Task: estimate the r2SCAN+rVV10 result for tetragonal CuIn₃Sb₂Te₂ (P4̄m2).
Answer: density 5.82 g/cm³, energy above competing phases 13 meV/atom and cohesive energy 3.07 eV/atom